- NiAl(110) surface carrying 26.0 adsorbed oxygen atoms per nm², with no adsorbates beforehand, lateral cell area of 0.92 nm²: r2SCAN+rVV10 (remark: a rebuilt layer, which a real surface needn't reach; this method missed its lab check on level shifts) WF 6.01 eV, work function change relative to the unmodified surface 1.14 eV
- cubic In2O3 (space group Ia-3) in which Y replaces 1.56% of the In atoms (4.8×10²⁰ cm⁻³), neutral dopant in a periodic supercell, site coordinated by 6 O, undoped r2SCAN lattice parameters, site symmetry 2, without SOC: r²SCAN (remark: not checked against measurements; another form is close in energy, and other methods may prefer it) dopant-induced VB edge shift (host-core reference) -0.007 eV, band-unfolding weight of the VBM state 99 %, atom-projected weight of Y at the valence band edge EV 0.1 %, ΔE_CBM (doped minus undoped, host cores aligned) 0.049 eV, band-unfolding weight of the CBM state 98 %, fraction of the conduction band edge state on yttrium 0.3 %
- amorphous indium gallium zinc oxide with an atomic ratio of In:Ga:Zn = 1:1:2, Zn atom (bonded to 4 O; 2.82 Å from the defect) at an O vacancy (charge 0; the missing O was bonded to 1 In and 2 Zn; nearest metals Zn at 1.6 Å, Zn at 1.6 Å, In at 2.1 Å, Zn at 2.8 Å and In at 3.0 Å): r²SCAN (remark: such values missed their lab check; a learned potential made the glass) ⁶⁷Zn NMR quadrupolar coupling parameter C_Q 16.2 MHz, quadrupolar asymmetry 0.40
- Ge(111):H with a single H on every topmost Ge atom, surface Ge atom (bonded to 3 Ge, and to Mo of the adsorbate; level with the adsorbate-free surface's top heavy atom) beside the adsorbed product of the step Ge-H* + MoO2Cl2 → Ge-MoO2Cl* + HCl, adsorbed at an areal density of 0.80/nm²: r2SCAN ΔSCF on r2SCAN+rVV10 geometries (remark: its lab check passed, but had no case like this; a 3p hole stands in for the 3d one; the product may have lower forms) binding energy Eb of the germanium 3d5/2 level with respect to the vacuum level of the surface without adsorbates (calibrated to one measured line) 33.75 eV, EB(Ge 3d5/2) − EB(substrate Ge 3d5/2) -0.01 eV, initial-state term of ΔEB(Ge 3d5/2) relative to the substrate line -0.06 eV, Ge 3d5/2 final-state shift vs. the substrate line 0.05 eV
- bare α-Al2O3(0001), reaction SiH4 → SiH3* + H* (dissociative adsorption), periodic cell with a 1.37 nm² cross section: rev-vdW-DF2//r2SCAN+rVV10 (remark: not checked against measurements; other bonds change too) reaction energy relative to the separated reactants -2.13 eV
- uncovered (111) face of copper, C atom (bonded to 3 H and C; one of 3 alike) of intact adsorbed tBuCOOH, adsorbed at an areal density of 1.14/nm²: r2SCAN ΔSCF on r2SCAN+rVV10 geometries (remark: not checked against measurements) initial-state part of the C 1s shift (relative to C bonded to 3 H and C in gaseous tBuCOOH, a mean over 3 such atoms, after adding the adsorbate-free surface's work function) 0.97 eV
- Si(110)-Cl surface, neutral Te atom on Si's site, 1.25 nm² slab cell: HSE06-D3(BJ)//r2SCAN+rVV10 (remark: r2SCAN+rVV10 missed its lab check; includes the strain of a crowded layer; its electronic state is in doubt) segregation energy from the sixth layer to the top layer, with the top-layer site's Cl leaving as ½ Cl2 (negative if favorable) -0.20 eV
- aqueous oxidation of the Si-Ge bond of Si(OH)-Ge at a corner of a ten-atom cage cut from silicon and capped with H, as on a (111) face, with Si elsewhere (a cluster model of SiGe) by H2O2, 1 M etchant, +3 explicit H2O, multi-step oxidation: B3LYP-D4/C-PCM (remark: this method missed its lab check; ωB97M-V's barriers for Ge and SiGe are far above those from measured etch rates) ΔG(lower → upper point) at T = 25 °C using the barrier-determining pair from ωB97M-V 84.4 kJ mol⁻¹
- amorphous In-Ga mixed oxide with a molar In-to-Ga ratio of 1:5, O atom (bonded to 1 In and 2 Ga; 3.45 Å from the defect) at an O vacancy (charge 0; the missing O was bonded to 1 In and 2 Ga; nearest metals Ga at 1.6 Å, Ga at 2.1 Å, In at 2.2 Å, Ga at 3.0 Å and Ga at 3.3 Å): HSE06 on r2SCAN geometries (remark: such values missed their lab check; a learned potential made the glass) C_Q(¹⁷O) 5.75 MHz
- GaAs (gallium arsenide), V(As)–N(As) complex, charge +1, C1 symmetry, local vibrational mode: the 2nd highest of 3: r²SCAN (remark: the cell may be too small) proportion of the vibrational mode's kinetic energy localised on the nitrogen of the defect 0.94, angle between ⟨110⟩ and the displacement of the defect N atom 2 °
- one rhenium atom on an unsupported 1T-phase ZrS2 monolayer with one sulfur vacancy on the upper side: rev-vdW-DF2 on r2SCAN+rVV10 geometries (remark: not checked against measurements; a trap on the path costs more to leave) activation energy for passing through the sheet from above, starting from the landing site 1.15 eV, crossing barrier from the lower face to the upper face, with the landed adatom as initial state 1.89 eV
- amorphous Ti60Al15O25 (a-Ti60Al15O25), generated by melt quenching: GGA-PBEsol (remark: a learned potential made the glass) smallest distance between two aluminum atoms 2.47 Å, shortest d(Al–O) 1.93 Å, shortest d(Al–Ti) 2.51 Å, smallest distance between two oxygen atoms 2.41 Å, shortest d(O–Ti) 1.90 Å, smallest distance between two titanium atoms 2.48 Å